DFT results

orthorhombic TiNbGa2 (Pmmm, No. 47), -2.25% biaxial strain in the (001) plane, other dimensions held by DFT-LDA → lowest optical phonon at the zone centre (negative if imaginary) 108.8 cm⁻¹
ScGeSbTe4 (F222), I-4m2 order by PET-OMat-S (machine-learned potential) → volume 31.1 Å³/atom
zinc-blende ZnSe (F-43m), -1% biaxial strain in the (001) plane by DFT (PBEsol) (remark: doubtful) → static dielectric constant 10.2; vs lab value: unstrained ZnSe (F-43m): static permittivity 9.2 (300 K)
Si4GeC3 (P-43m), -3% biaxial strain in the (110) plane, other dimensions held by SevenNet-0 (machine-learned potential) → energy relative to the unstrained cell 25.98 meV/atom, mean in-plane stress, positive in tension -11.41 GPa